## HgReO3 (space group Pm-3m), Ga substituting for Re, 1 in 8
PBE results
density of states within about 0.4 eV of the Fermi level: 0.508 states/eV per atom

## BiSbMnFeO6 (space group R3)
PBEsol results
remark: doubtful
density of states within about 0.4 eV of the Fermi level: 0.351 states/eV per atom
spin polarisation near the Fermi level: -91.13 %

## NbNiSi (space group F-43m), Zr_Nb center, sublattice concentration 1/8
PBEsol results
remark: doubtful
density of states within about 0.4 eV of the Fermi level: 0.758 states/eV per atom

## HfTi2MoN4 (space group P3m1), Nb_Hf center, sublattice concentration 1/4
optB88-vdW results
density of states within about 0.4 eV of the Fermi level: 0.501 states/eV per atom